Computed values

Task: estimate the HSE06 result for Va_{Si}-Ge_{Si} in c-silicon (in its lowest form at each charge) (remark: it may have changed its form).
Answer: change in defect formation energy at +1% strain under uniaxial stress along [110] for charge state +1, most favorable orientation, Fermi level at the VBM 8 meV

Task: estimate the HSE06 result for Co on Si's site in 3C-SiC (F-43m) (in its lowest form at each charge) (remark: it may have changed its form; not checked against measurements).
Answer: E_form(ε = +1%) − E_form(ε = 0), uniaxial σ ∥ [110], q = 0, lowest-energy orientation -73 meV